Computed values

crystal  system  theory  closest-contact distance between adsorbate O and surface B atoms not bonded to each other [angstrom]  largest change in Si-O bond length on adsorption [angstrom]
Si(OEt)4 adsorbed on a free monolayer of h-BN  intact molecule, surface coverage 0.74 nm^-2  r2SCAN+rVV10  3.08  0.010